compound	system	theory	remark	result
bare MgO(100)	one impact of a neutral 25 eV H atom, incident along the normal, aimed at a point 0.1 Å from the highest Mg atom, on a line that passes 0.10 Å from Mg at the top and 0.09 Å from O 2.1 Å below the top, slab at 0 K	r2SCAN molecular dynamics	not checked against measurements; the pseudopotentials make the closest collision's repulsion too high; one trajectory, not a mean	residual broken-bond count in the slab 0.00
initially bare monoclinic HfO2(-111), after adding 10.7 HF per nm²	one impact of a neutral 25 eV Ar atom, normal incidence, aim point 0.1 Å from the highest-lying Hf, line–atom distances 1.08 Å (F, 1.5 Å above top) and 1.79 Å (F, 0.9 Å above top), 0 K slab	r2SCAN molecular dynamics	not checked against measurements; a longer run might end differently; one trajectory, not a mean	count of broken slab bonds among the remaining atoms after relaxation 2; count of newly formed bonds among the remaining slab atoms after relaxation 3
monolayer of WS2	one impact of a neutral 15 eV Ar atom, incident along the normal, aimed at a point 0.1 Å from the highest atom, which is S, on a line that passes 0.10 Å from S at the top and 1.73 Å from W 1.6 Å below the top, slab at 0 K	r2SCAN molecular dynamics	not checked against measurements; one trajectory, not a mean	residual broken-bond count in the slab 0.00
Si(100)-(2×1), with one Cl on each dimer atom	one impact of a neutral 50 eV Ar atom, incident at 55° from the normal, on a line that passes 0.91 Å from Cl 1.9 Å above the top and 1.65 Å from Si 1.2 Å below the top, slab at 0 K	PBEsol molecular dynamics	not checked against measurements; one trajectory, not a mean	count of broken slab bonds among the remaining atoms after relaxation 1; count of newly formed bonds among the remaining slab atoms after relaxation 1
bare W(110)	one impact of a neutral 50 eV Ar atom, incident at 55° from the normal, on a line that passes 1.28 Å from W at the top and 1.59 Å from W at the top, slab at 0 K	r2SCAN molecular dynamics	not checked against measurements; one trajectory, not a mean	residual broken-bond count in the slab 0.00
Si0.5Ge0.5(100)-(2×1), with one Cl on each dimer atom	one impact of a neutral 15 eV Ar atom, incident along the normal, aimed at a point 0.1 Å from the highest Si atom, on a line that passes 0.64 Å from Cl 1.9 Å above the top and 0.10 Å from Si at the top, slab at 0 K	r2SCAN molecular dynamics	not checked against measurements; a longer run might end differently; one trajectory, not a mean	count of broken slab bonds among the remaining atoms after relaxation 4; count of newly formed bonds among the remaining slab atoms after relaxation 3